compound	method	m$_e$* [m_0]
beta-BaHfP$_2$O$_8$	LDA	0.65